Calculated properties

## Na₂PmBiS₄ [P2/m, #10]
HSE06 results
remark: 4f levels left out
computed band gap including spin-orbit coupling: 2.15 eV
computed direct band gap with SOC: 2.36 eV

## Na₂Ca₂Ta₃O₁₀ [I4/mmm, #139]
r2SCAN results
universal elastic anisotropy index: 2.5

## AgGaSeS [Cc, #9]
r2SCAN results
root-mean-square displacement of selenium atoms along a at 298 K: 0.111 Å
rms displacement u_rms of Se along [010] at T = 298 K: 0.111 Å
rms displacement of Se along c at 298 K: 0.134 Å
root-mean-square displacement of sulfur atoms along a at 298 K: 0.113 Å
rms displacement u_rms of S along [010] at T = 298 K: 0.113 Å
rms displacement of S along c at 298 K: 0.104 Å

## IrPd2Ga2 [Cmmm], 193Ir Mössbauer spectrum
r2SCAN results
quadrupole splitting (QS) at the Ir site: 0.73 mm/s
iridium electric field gradient (Vzz): 4.55 ×10²¹ V/m²
electric field gradient asymmetry η at the iridium nucleus: 0.51